DFT results

compound	symmetry	system	functional	result
Pb7S6Se	C2/m	+2% uniaxial strain along [001]	DFT-PBE	direction-averaged hole mass mh (harmonic mean) 0.150 m0; strain energy 1.761 meV atom⁻¹; σ_uniaxial (tensile > 0) 1.071 GPa
FeTaS2Te2	No. 187	-	DFT (LDA)	net spin moment 0.17 μ_B/atom